* AlCo2Ba2F11 (No. 145): r²SCAN+U, with HSE06's ε∞ static k value 11.5
* orthorhombic perovskite ScYO3: PBE0 static k value 26.1; vs experiment: ScYO3 (amorphous): static permittivity = 17 (film)
* V2ZnSrO7 (No. 14): r²SCAN+U static k value 11.2
* InP3O9 (No. 9): r²SCAN static k value 5.5
* schafarzikite-type ZnSb2O4: HSE06 static k value 10.2
* Al2Sr3O6 (No. 4): HSE06 static k value 12.2
* CuPbAsO4 (No. 2): r²SCANh static k value 12.2
* As2Te2Se (R-3m): r²SCAN+D4 static k value 223.7; vs experiment: As2Te2Se (amorphous): static permittivity = 20
* Pr2PbSe4 (No. 122): HSE06 static k value 46.5
* KAsO3 (No. 2): r²SCAN static k value 5.9
* Hf7TiO16 (P1): r²SCANh static k value 24.9
* Sr2CoGe2O7 (P-421m): r²SCAN+U, with HSE06's ε∞ static k value 9.1
* MgS (F-43m): HSEsol static k value 6.3; vs experiment: MgS (rock salt, Fm-3m): static permittivity = 11
* Zn3Al2Te6 (C2): HSEsol static k value 9.8
* Ga4GeSb2Se (No. 82): r²SCAN static k value 16.9
* ZnBaCl4 (No. 52): r²SCANh static k value 6.5